{"formula": "ordered CdTe0.2S0.8", "sg": "No. 119", "xc": "r2SCAN + spin-orbit coupling", "remark": "The undoped crystal's own electrons and holes change the coefficient by 10 μV/K or more up to 10¹⁸ per cm³ at 900 K, and the second set's often at heavier doping and lower temperature too. Those values hang on the gap, and on giving electrons and holes the same relaxation time. r2SCAN usually makes a gap too narrow. HSE06 gives these bands a gap of 1.21 eV", "undoped conductivity over relaxation time (600 K) [×10¹⁸ per Ω m s]": 0.0019, "undoped conductivity over relaxation time (900 K) [×10¹⁸ per Ω m s]": 0.048}
{"formula": "SrSc2S4", "sg": "No. 62", "case": "p-type transport", "xc": "HSE06 + spin-orbit coupling", "highest power factor over relaxation time (with a coefficient of at least 100 microvolt per K, 300 K) [×10¹⁰ W/(m K² s)]": 4.8}
{"formula": "KAsF6", "sg": "No. 148", "xc": "r2SCAN meta-GGA", "static dielectric constant": 5}
{"formula": "ZrV2O7", "sg": "Pa-3", "xc": "r2SCAN meta-GGA", "electronic permittivity": 3.86, "ionic permittivity": 13.0, "refractive index": 1.97, "birefringence": 0.000, "reflectance below the gap": 0.106, "electronic polarisability [Å³ per formula unit]": 20.6}
{"formula": "RbBi2Br7", "sg": "No. 2", "xc": "r2SCAN+rVV10", "rms displacement along one axis at 298 K (Rb) [Å]": 0.266, "rms displacement along one axis at 298 K (Bi) [Å]": 0.165, "rms displacement along one axis at 298 K (Br) [Å]": 0.203}
{"formula": "Ge7Si25", "sg": "No. 1", "case": "conduction-band electrons", "xc": "r2SCAN + spin-orbit coupling", "remark": "The undoped crystal's own electrons and holes change the coefficient by 10 μV/K or more up to 10¹⁹ per cm³ at 900 K, and the second set's often at heavier doping and lower temperature too. Those values hang on the gap, and on giving electrons and holes the same relaxation time. r2SCAN usually makes a gap too narrow. HSE06 gives these bands a gap of 1.04 eV", "Seebeck coefficient at 600 K (doping 1e+18 per cm³) [μV/K]": -590, "Seebeck coefficient at 600 K (doping 1e+19 per cm³) [μV/K]": -400, "Seebeck coefficient at 600 K (doping 1e+20 per cm³) [μV/K]": -211, "Seebeck coefficient at 600 K (doping 1e+21 per cm³) [μV/K]": -69}
{"formula": "SrBe2N2", "sg": "I4/mcm", "xc": "r2SCAN meta-GGA", "mean longitudinal polar phonon [meV]": 62}
{"formula": "MnFe3Al4", "sg": "P4/mmm", "xc": "r2SCAN meta-GGA", "rms displacement at 298 K (Mn, c) [Å]": 0.070, "rms displacement at 298 K (Mn, perpendicular to c) [Å]": 0.064, "rms displacement at 298 K (Fe, c) [Å]": 0.063, "rms displacement at 298 K (Fe, perpendicular to c) [Å]": 0.075, "rms displacement at 298 K (Al, c) [Å]": 0.075, "rms displacement at 298 K (Al, perpendicular to c) [Å]": 0.069}
{"formula": "ordered CdSe0.75S0.25", "sg": "No. 31", "xc": "r2SCAN+rVV10 and r2SCAN", "largest longitudinal e [C/m²]": 0.36, "largest longitudinal d [pC/N]": 8.6, "largest shear d [pC/N]": 13.3, "size of hydrostatic d [pC/N]": 0.4, "largest longitudinal g [mV m/N]": 94.4, "largest thickness coupling k2 [%]": 1.7}
{"formula": "C5H5BF4KNO", "sg": "Pbcm", "xc": "r2SCAN+rVV10", "mean on site force constant (F) [N/m]": 212}
{"formula": "Lu3RuO7", "sg": "No. 38", "xc": "r2SCAN meta-GGA", "calculated band gap [eV]": 1.2}
{"formula": "CsTbS2", "sg": "R-3m", "xc": "r2SCAN+rVV10", "vibrational free energy (50 K) [meV/atom]": 27, "vibrational free energy (100 K) [meV/atom]": 22, "vibrational free energy (200 K) [meV/atom]": -1, "vibrational free energy (298 K) [meV/atom]": -35, "vibrational free energy (600 K) [meV/atom]": -182, "vibrational free energy (1000 K) [meV/atom]": -436}
{"formula": "Sr2MgBiSb", "sg": "No. 36", "xc": "r2SCAN and r2SCAN+rVV10", "electronic permittivity": 8.99, "ionic permittivity": 5.75, "refractive index": 3.00, "birefringence": 0.063, "reflectance below the gap": 0.250, "electronic polarisability [Å³ per formula unit]": 30.1}
{"formula": "Na2SO4", "sg": "No. 63", "case": "conduction-band electrons", "xc": "HSE06 + spin-orbit coupling", "Seebeck coefficient at 900 K (doping 1e+18 per cm³) [μV/K]": -553, "Seebeck coefficient at 900 K (doping 1e+19 per cm³) [μV/K]": -356, "Seebeck coefficient at 900 K (doping 1e+20 per cm³) [μV/K]": -171}
{"formula": "Ba3P14", "sg": "No. 14", "xc": "r2SCAN meta-GGA", "mean on site force constant (Ba) [N/m]": 50, "mean on site force constant (P) [N/m]": 173}
{"formula": "Au3TaTe4", "sg": "P-43m", "xc": "r2SCAN+rVV10", "highest phonon frequency [cm-1]": 193, "highest longitudinal phonon frequency at gamma [cm-1]": 192, "mean phonon frequency [cm-1]": 107, "Debye temperature of the mean phonon frequency [K]": 204, "widest phonon gap [cm-1]": 42, "zero point energy [meV/atom]": 19.8}
{"formula": "Cd3PCl3", "sg": "P-3m1", "xc": "r2SCAN and r2SCAN+rVV10", "static dielectric constant": 11}
{"formula": "Ge3Si2O(PO4)6", "sg": "No. 163", "case": "temp. 600 K", "xc": "r2SCAN meta-GGA", "lattice thermal conductivity [W/(m K)]": 1.8, "isotopically pure lattice thermal conductivity [W/(m K)]": 1.8, "lattice thermal conductivity in 100 nm grains [W/(m K)]": 1.7, "lattice thermal diffusivity [mm²/s]": 0.65, "isochoric heat capacity [MJ/(m³ K)]": 2.75, "heat capacity weighted anharmonic linewidth percent of frequency": 5.2}
{"formula": "Nb9O21(PO4)", "sg": "I-4", "case": "electrons", "xc": "HSE06 + spin-orbit coupling", "highest power factor over relaxation time (300 K) [×10¹⁰ W/(m K² s)]": 16, "highest power factor over relaxation time (600 K) [×10¹⁰ W/(m K² s)]": 22, "highest power factor over relaxation time (900 K) [×10¹⁰ W/(m K² s)]": 26}
{"formula": "Ti2Ru3As2", "sg": "R3m", "xc": "r2SCAN + spin-orbit coupling", "remark": "The undoped crystal's own electrons and holes change the coefficient by 10 μV/K or more up to 10¹⁸ per cm³ at 600 K and up to 10¹⁹ at 900 K, and the second set's often at heavier doping and lower temperature too. Those values hang on the gap, and on giving electrons and holes the same relaxation time. r2SCAN usually makes a gap too narrow. HSE06 gives these bands a gap of 0.86 eV", "undoped Seebeck coefficient (a, 300 K) [μV/K]": 376, "undoped Seebeck coefficient (a, 600 K) [μV/K]": 220, "undoped Seebeck coefficient (a, 900 K) [μV/K]": 214, "undoped Seebeck coefficient (c, 300 K) [μV/K]": -333, "undoped Seebeck coefficient (c, 600 K) [μV/K]": -130, "undoped Seebeck coefficient (c, 900 K) [μV/K]": -14}
{"formula": "Ag2CdSiS4", "sg": "No. 121", "case": "p-type transport", "xc": "HSE06 + spin-orbit coupling", "highest power factor over relaxation time (300 K) [×10¹⁰ W/(m K² s)]": 9.6, "highest power factor over relaxation time (600 K) [×10¹⁰ W/(m K² s)]": 23, "highest power factor over relaxation time (900 K) [×10¹⁰ W/(m K² s)]": 36}
{"formula": "TlSmMo2O8", "sg": "No. 126", "xc": "r2SCAN meta-GGA", "electron Frohlich coupling": 4.60, "electron polaron binding [meV]": 165, "electron polaron mass [m_e]": 4.1, "hole Frohlich coupling": 6.36, "mean longitudinal polar phonon [meV]": 34}
{"formula": "Rb3CoF6", "sg": "No. 12", "xc": "HSE06 hybrid DFT", "electronic permittivity": 2.14, "refractive index": 1.46, "birefringence": 0.008, "reflectance below the gap": 0.035, "electronic polarisability [Å³ per formula unit]": 12.0}
{"formula": "GaRuF6", "sg": "No. 148", "case": "temp. 300 K", "xc": "r2SCAN meta-GGA", "frequency below which heat is carried in 100 nm grains (50%) [cm-1]": 89, "frequency below which heat is carried in 100 nm grains (90%) [cm-1]": 208}